| Crystal | Symmetry | Functional | Result | measured |
|---|---|---|---|---|
| B2 FeCo | No. 221 | r2SCAN meta-GGA | density 8.36 g/cm³; energy above competing phases -21 meV/atom; cohesive energy 4.90 eV/atom; states at Fermi level 0.32 per eV per atom | density = 8.2 g/cm³ (wairauite) |
| LaPd<sub>12</sub>B<sub>6</sub> | No. 36 | r2SCAN meta-GGA | density 9.58 g/cm³; energy above competing phases 69 meV/atom; cohesive energy 5.09 eV/atom; states at Fermi level 0.31 per eV per atom | - |
| Li<sub>2</sub>Ba<sub>2</sub>Se<sub>3</sub> | No. 166 | r2SCAN+rVV10 | density 4.36 g/cm³; energy above competing phases 33 meV/atom; cohesive energy 4.20 eV/atom | - |
| Tl2TiO3 | Pnma | r2SCAN+rVV10 | density 7.50 g/cm³; energy above competing phases -33 meV/atom; cohesive energy 5.12 eV/atom | - |
| TlBiO<sub>3</sub> | No. 161 | r2SCAN meta-GGA | density 9.84 g/cm³; energy above competing phases 29 meV/atom; cohesive energy 3.58 eV/atom | - |
| Cd<sub>5</sub>Se<sub>4</sub>S | No. 160 | r2SCAN meta-GGA | density 5.38 g/cm³; energy above competing phases 6 meV/atom; cohesive energy 2.61 eV/atom | - |
| cubic Laves phase ZrNi<sub>2</sub> | - | r2SCAN meta-GGA | density 8.39 g/cm³; energy above competing phases 56 meV/atom; cohesive energy 5.39 eV/atom; states at Fermi level 0.97 per eV per atom | - |
| CoSn<sub>8</sub> | No. 189 | r2SCAN+rVV10 | density 7.53 g/cm³; energy above competing phases 128 meV/atom; cohesive energy 3.51 eV/atom; states at Fermi level 0.53 per eV per atom | - |